Computed values

Calculations on orthorhombic Cu2BaSi (Pmmn, #59) with r2SCAN+rVV10 yield a density of states within about 0.2 eV of the Fermi level of 0.314 states/eV per atom.

With PBEsol+D3(BJ)-ATM+SOC, we obtain for orthorhombic Au2Na4PSb (Amm2, #38) a volume of 22 Å³/atom.